{"formula": "Ge5Te4Se", "sg": "C2/m", "case": "(11-1) surface, ending in half a plane of Ge over Te, Ge and Se, from the bulk band edges", "xc": "hybrid DFT (HSE06)", "ionization energy [eV]": 4.37}
{"formula": "GaCrSnO6", "sg": "P42nm", "case": "(101) surface, ending in O over Cr, from the bulk band edges", "xc": "DFT (r2SCAN)", "ionization energy [eV]": 7.02}
{"formula": "(001) Cd2Hg2Te5Zn surface", "sg": "I-4m2", "case": "terminated by a half-occupied layer of Hg over Te and Hg, from the bulk band edges", "xc": "r2SCAN+rVV10", "ionization energy [eV]": 4.99}
{"formula": "GaTi2V2Se8", "sg": "Imm2", "case": "(011) surface, ending in Ga over Se, from the bulk band edges", "xc": "DFT (r2SCAN)", "ionization energy [eV]": 5.67}
{"formula": "(010) CoPSe surface", "sg": "Pbca", "case": "terminated by Se over CoP, from the bulk band edges", "xc": "hybrid DFT (HSE06)", "ionization energy [eV]": 5.86}
{"formula": "(10-14) calcite-type BCrO3 surface", "case": "terminated by O over CrBO, from the bulk band edges", "xc": "hybrid DFT (HSE06)", "ionization energy [eV]": 7.86}
{"formula": "(10-1) BBaLaS4 surface", "sg": "P2_1/m", "case": "terminated by La over 2 S, from the bulk band edges", "xc": "DFT (r2SCAN)", "ionization energy [eV]": 4.39}
{"formula": "(110) BeCd2O3 surface", "sg": "Cmc2_1", "case": "terminated by O over Cd, from the bulk band edges", "xc": "hybrid DFT (HSE06)", "ionization energy [eV]": 6.13}
{"formula": "(001) K2MoO4 surface", "sg": "C2/m", "case": "terminated by 2 O over KMo, from the bulk band edges", "xc": "hybrid DFT (HSE06)", "ionization energy [eV]": 8.04}
{"formula": "(10-11) F6RbSb surface", "sg": "R-3", "case": "terminated by a half-occupied layer of Rb over F, from the bulk band edges", "xc": "hybrid DFT (HSE06)", "ionization energy [eV]": 9.63}
{"formula": "Bi3AsS6", "sg": "Cmc21", "case": "(130) surface, ending in 2 S over Bi, from the bulk band edges", "xc": "hybrid DFT (HSE06)", "ionization energy [eV]": 5.67}
{"formula": "(33-1) Be2Se3Zn surface", "sg": "Cc", "case": "terminated by Se over ZnBe2Se2, from the bulk band edges", "xc": "DFT (r2SCAN)", "ionization energy [eV]": 6.10}
{"formula": "(001) Al7GaN8 surface", "sg": "Cm", "case": "terminated by GaAlN2 over Al2N2, from the bulk band edges", "xc": "DFT (r2SCAN)", "ionization energy [eV]": 6.24}
{"formula": "La3WO7", "sg": "P21/m", "case": "(001) surface, ending in half a plane of O over O, from the bulk band edges", "xc": "r2SCAN+U", "ionization energy [eV]": 3.83}
{"formula": "TaPtAl", "sg": "F-43m", "case": "(100) surface, ending in Pt over TaAl, from the bulk band edges", "xc": "hybrid DFT (HSE06)", "ionization energy [eV]": 5.62}
{"formula": "Ag2ZnFeF7", "sg": "Imma", "case": "(101) surface, ending in 2 F over 2 F and AgZn2Fe, from the bulk band edges", "xc": "r2SCAN+U", "ionization energy [eV]": 6.63}
{"formula": "BaAl2O4", "sg": "P212121", "case": "(101) surface, ending in O over 2 Al, from the bulk band edges", "xc": "hybrid DFT (HSE06)", "ionization energy [eV]": 7.68}
{"formula": "(101) Ga6O14Sr5 surface", "sg": "P2_1/c", "case": "terminated by a half-occupied layer of O over a half-occupied layer of O and O, from the bulk band edges", "xc": "hybrid DFT (HSE06)", "ionization energy [eV]": 6.77}
{"formula": "(0001) InO3Si surface", "sg": "P-31m", "case": "terminated by In over 3 O, from the bulk band edges", "xc": "hybrid DFT (HSE06)", "ionization energy [eV]": 6.40}
{"formula": "(0001) GeSb4Se7 surface", "sg": "P-3m1", "case": "terminated by Se over Sb, Se and Ge, from the bulk band edges", "xc": "hybrid DFT (HSE06)", "ionization energy [eV]": 5.11}
{"formula": "(001) B2Ba2MgS6 surface", "sg": "C2/m", "case": "terminated by Ba over 2 S, from the bulk band edges", "xc": "DFT (r2SCAN)", "ionization energy [eV]": 4.72}
{"formula": "CaZn2F6", "sg": "P-31m", "case": "(10-11) surface, ending in F over F and Zn, from the bulk band edges", "xc": "hybrid DFT (HSE06)", "ionization energy [eV]": 9.81}
{"formula": "(100) In2S7Sn3 surface", "sg": "P2_1/m", "case": "terminated by S over SnS, from the bulk band edges", "xc": "hybrid DFT (HSE06)", "ionization energy [eV]": 5.85}
{"formula": "(110) GeP4SnZn2 surface", "sg": "I-4", "case": "terminated by P over ZnGe, from the bulk band edges", "xc": "hybrid DFT (HSE06)", "ionization energy [eV]": 5.75}